Calculated properties

1. AlN [P63/mmc]: GLLB-SC effective mass of electrons 0.34 m0
2. BiNbC₂ [P6₃mc], at 2 GPa: PBE+D3(BJ) cell length a 3.437 Å, lattice constant c 13.85 Å, ρ_calc 7.636 g/cm3, average nearest-neighbour interatomic distance 2.109 Å, min. C–1NN distance 2.047 Å, maximum first-shell bond length around carbon 2.293 Å